Computed values

[transition-state theory on rev-vdW-DF2//r2SCAN+rVV10 (no better than guessing on published processes)] bare TiN(100) versus amorphous SiO2 with 4.1 OH per nm², initial uptake of tricarbonyl(trimethylenemethane)ruthenium after the inhibitor acetic acid (100 Pa; a layer with a one-molecule gap in each cell wherever it stays), precursor at 10 Pa (remark: this method missed its lab check on sticking probabilities; first steps on ideal surfaces, not a film's selectivity; one patch of a glass that a learned potential made; the limits are for a further step that takes 1 s or no time; the reference surface relaxed to a lower form; the slab has a lower form; this approach missed its lab check on selectivity; uptake on TiN(100) is rough): lower bound on log10 of the TiN(100):SiO₂ uptake-rate ratio at 150 °C = -4.7, upper-bound log10 uptake-rate ratio TiN(100)/SiO₂ at 150 °C = 9.7